DFT results

Task: estimate the scalar-relativistic r2SCAN result for the Kr + Lu system (two neutral atoms in free space) (lowest electronic state found, spin-unrestricted).
Answer: expectation value of the S² operator with the atoms 0.8 Å apart 0.75, expectation value of the S² operator with the atoms 0.9 Å apart 0.75, expectation value of the S² operator with the atoms 1 Å apart 0.78, expectation value of the S² operator with the atoms 1.1 Å apart 0.90, expectation value of the S² operator with the atoms 1.2 Å apart 3.76 and expectation value of the S² operator with the atoms 1.3 Å apart 0.76

Task: estimate the scalar-relativistic r2SCAN result for the Mg + Ta system (two neutral atoms in free space) (lowest electronic state found, spin-unrestricted).
Answer: expectation value of the S² operator with the atoms 0.25 Å apart 3.75, expectation value of the S² operator with the atoms 0.3 Å apart 3.75, expectation value of the S² operator with the atoms 0.35 Å apart 3.75, expectation value of the S² operator with the atoms 0.4 Å apart 3.75, expectation value of the S² operator with the atoms 0.45 Å apart 3.76 and expectation value of the S² operator with the atoms 0.5 Å apart 3.76

Q: What does scalar-relativistic r2SCAN give for the Mo + Re system (two neutral atoms in free space) (lowest electronic state found, spin-unrestricted)?
A: The expectation value of the S² operator with the atoms 0.35 Å apart is 0.75, the expectation value of the S² operator with the atoms 0.4 Å apart is 1.37, the expectation value of the S² operator with the atoms 0.45 Å apart is 3.76, the expectation value of the S² operator with the atoms 0.5 Å apart is 3.75, the expectation value of the S² operator with the atoms 0.6 Å apart is 3.75 and the expectation value of the S² operator with the atoms 0.7 Å apart is 3.75.

Task: estimate the scalar-relativistic r2SCAN result for the Li + Na system (two neutral atoms in free space) (lowest electronic state found, spin-unrestricted).
Answer: expectation value of the S² operator with the atoms 0.6 Å apart 0.00, expectation value of the S² operator with the atoms 0.7 Å apart 0.00, expectation value of the S² operator with the atoms 0.8 Å apart 0.00, expectation value of the S² operator with the atoms 0.9 Å apart 0.00, expectation value of the S² operator with the atoms 1 Å apart 0.00 and expectation value of the S² operator with the atoms 1.1 Å apart 0.00

Task: estimate the scalar-relativistic r2SCAN result for an isolated pair of neutral Sc and Tl atoms (lowest electronic state found, spin-unrestricted).
Answer: expectation value of the S² operator with the atoms 0.3 Å apart 2.01, expectation value of the S² operator with the atoms 0.35 Å apart 2.01, expectation value of the S² operator with the atoms 0.4 Å apart 2.01, expectation value of the S² operator with the atoms 0.45 Å apart 2.01, expectation value of the S² operator with the atoms 0.5 Å apart 2.02 and expectation value of the S² operator with the atoms 0.6 Å apart 2.01

Q: What does scalar-relativistic r2SCAN give for the N + Te system (two neutral atoms in free space) (lowest electronic state found, spin-unrestricted)?
A: The expectation value of the S² operator with the atoms 0.45 Å apart is 3.76, the expectation value of the S² operator with the atoms 0.5 Å apart is 3.76, the expectation value of the S² operator with the atoms 0.6 Å apart is 3.76, the expectation value of the S² operator with the atoms 0.7 Å apart is 0.76, the expectation value of the S² operator with the atoms 0.8 Å apart is 0.76 and the expectation value of the S² operator with the atoms 0.9 Å apart is 3.76.

Task: estimate the scalar-relativistic r2SCAN result for the B + Mn system (two neutral atoms in free space) (lowest electronic state found, spin-unrestricted).
Answer: expectation value of the S² operator with the atoms 0.35 Å apart 0.00, expectation value of the S² operator with the atoms 0.4 Å apart 0.00, expectation value of the S² operator with the atoms 0.45 Å apart 0.00, expectation value of the S² operator with the atoms 0.5 Å apart 0.00, expectation value of the S² operator with the atoms 0.6 Å apart 2.00 and expectation value of the S² operator with the atoms 0.7 Å apart 2.00

Task: estimate the scalar-relativistic r2SCAN result for the Rh + Os system (two neutral atoms in free space) (lowest electronic state found, spin-unrestricted).
Answer: expectation value of the S² operator with the atoms 0.9 Å apart 3.80, expectation value of the S² operator with the atoms 1 Å apart 3.78, expectation value of the S² operator with the atoms 1.1 Å apart 0.76, expectation value of the S² operator with the atoms 1.2 Å apart 0.76, expectation value of the S² operator with the atoms 1.3 Å apart 0.76 and expectation value of the S² operator with the atoms 1.4 Å apart 0.76